First-principles data

r2SCAN run on monoclinic Tb4Si3S12 (space group P2_1/c) finished: formation enthalpy = -1.65 eV per atom
r2SCAN+rVV10 run on Cs3Ho3NpS8 (space group R-3m) finished: nearest-neighbour Np–S distance = 2.71 angstrom, nearest-neighbour Ho–S distance = 2.73 angstrom, nearest-neighbour Cs–S distance = 3.48 angstrom
r2SCAN+rVV10 run on orthorhombic GaBi (space group Cmcm) finished: ε2^inter(0.5 eV) = 86, ε2^inter(0.75 eV) = 59, ε2^inter(1 eV) = 38, ε2^inter(1.25 eV) = 35, ε2^inter(1.5 eV) = 32, ε2^inter(2 eV) = 16
r2SCAN shifted to the HSE06 gap run on monoclinic EuB2S4 (space group P2_1/c) finished: refractive index approximately perpendicular to (001) at a wavelength of 589 nm = 2.28, index of refraction at 10° to the a-axis for a wavelength of 589 nm = 2.32, refractive index n along [010] at λ = 589 nm = 2.32
r2SCAN run on orthorhombic YRu2RhB2 (space group Cmmm) finished: CIELAB lightness L* = 72, CIELAB a* = 3, b* (CIELAB color) = -5, C*ab = 6
r2SCAN run on tetragonal Hf2FeAl (space group P4/mmm) finished: magnetic moment = 0.00 Bohr magnetons per atom
r2SCAN+rVV10 run on rhombohedral Sb8Se9 (space group R-3m) finished: plasma frequency ωp = 0.39 eV, rms band velocity at the Fermi level = 2.56 ×10⁵ m/s, smallest intraband plasma frequency = 0.23 eV, maximum plasma frequency = 0.44 eV, electrical resistivity times electron mean free path (ρ·λ) for transport along the best axis = 771 ×10⁻¹⁶ Ω m²
r2SCAN run on Zr5Sb3P (space group P63/mcm) finished: ε2^inter(3 eV) = 12, ε2^inter(5 eV) = 12
r2SCAN + spin-orbit coupling run on monoclinic Ca5As4P4 (space group C2/m) finished: VB spin splitting = 0.00 meV, valence-band spin-splitting coefficient α = 0.00 eV Å, conduction-band spin splitting = 0.00 meV, linear spin-splitting coefficient of the conduction band = 0.00 eV Å
r2SCAN run on monoclinic YScW2N6 (space group C2/c) finished: valence-band separation Ev1 − Ev2 = 0.15 eV
r2SCAN run on trigonal Na3Al(BO3)2 (space group P-3m1) finished: volume = 10.6 Å³ per atom
r2SCAN run on EuHo2S4 (space group Pnma) finished: electron effective mass me* along the b direction = 0.37 m_e, me*[001] = 0.75 m_e, effective electron mass in the a direction = 1.5 m_e
r2SCAN run on tetragonal TlAlF4 (space group P4/mmm) finished: m* of holes parallel to the (001) plane = 1.0 m_e, hole effective mass along the c axis = 6.6 m_e
r2SCAN run on Zr2Co (space group Pnma) finished: unscreened Drude plasma energy = 3.20 eV, lowest bare plasma energy over all polarisations = 2.54 eV, ħω of the lowest plasmon = 16.64 eV, solar absorptance at zero transmittance = 44 %, daylight transmission at 10 nm thickness = 18 %, width of the hyperbolic frequency range = 0.00 eV
r2SCAN run on rhombohedral Mg12Zn6Ga (space group R-3) finished: real part of the dielectric constant at a wavelength of 633 nm = -37, ε″(633 nm) = 18
r2SCAN+rVV10 run on monoclinic Ag3Po2Cl2 (space group C2/m) finished: CIELAB lightness L* = 62, CIELAB a* = -2, b* (CIELAB color) = -7, C*ab = 7
r2SCAN run on tetragonal CrPt8 (space group I4/mmm) finished: number of 3d electrons per chromium atom in filled states = 4.8, occupied Cr 3d band center relative to the Fermi level = -2.27 eV, number of 5d electrons per platinum atom in filled states = 8.9, occupied Pt 5d band center relative to the Fermi level = -3.53 eV
r2SCAN run on PdPt3S4 (space group P42/m) finished: valence-band separation Ev1 − Ev2 = 0.00 eV
r2SCAN+U shifted to the HSE06 gap run on triclinic K2InVF6 (space group P-1) finished: refractive index for 589 nm light polarised at an angle of 53° to the b-axis = 1.60, index of refraction at 39° to the a-axis for a wavelength of 589 nm = 1.63, principal index of refraction at λ = 589 nm with vibration direction 34° from c = 1.63
r2SCAN run on ScRh2Sb (space group P4/mmm) finished: antimony electric field gradient (Vzz) = 6.68 ×10²¹ V/m², (Vxx − Vyy)/Vzz at the Sb site = 0.00, magnitude of CQ(Sb) = 87.8 MHz, highest ν_NQR(Sb) = 26.3 MHz
r2SCAN run on rhombohedral Sc2Rh4ZnIn (space group R-3m) finished: spectral position of the reflectivity minimum = 560 nm, dip reflectance = 40 %
r2SCAN+rVV10 run on rhombohedral Ac2PbAt2 (space group R-3m) finished: average Bader charge of Ac = 1.75 e, average Bader charge of Pb = -2.06 e, average Bader charge of At = -0.72 e
r2SCAN+U run on monoclinic Sr3CrTi2O9 (space group C2/m) finished: magnetic moment = 0.00 Bohr magnetons per atom
r2SCAN run on monoclinic SrPtAl11 (space group C2/m) finished: CIELAB lightness L* = 90, CIELAB a* = 0.00, b* (CIELAB color) = 0.00, C*ab = 0.00